HSE06+D3 gives TeS2 [C2] a shortest distance from Te to its first shell of neighbours of 2.418 Å and a longest distance from Te to its first shell of neighbours of 2.418 Å.
HSE gives O1 Se3 Te1 [P1] (+2% isotropic strain within the (010) plane) (remark: doubtful: two programs disagree under PBEsol) a shortest distance from Te to its first shell of neighbours of 1.823 Å and a longest distance from Te to its first shell of neighbours of 2.675 Å.
HSE predicts that Al1 Ga1 Te3 [Cc] has a shortest distance from Te to its first shell of neighbours of 2.552 Å and a longest distance from Te to its first shell of neighbours of 2.686 Å.